Compound; Method; Remark; Log10 of the desorption rate constant in s⁻¹ (200 °C); Log10 of the desorption rate constant in s⁻¹ (300 °C); Log10 of the desorption rate constant in s⁻¹ (400 °C)
surface-bound RuF4 on aluminum-terminated RuAl(100); detailed balance with unit sticking on optB88-vdW//rev-vdW-DF2; the same calculation in rev-vdW-DF2 missed its lab check on binding energies; -72.0; -56.2; -45.1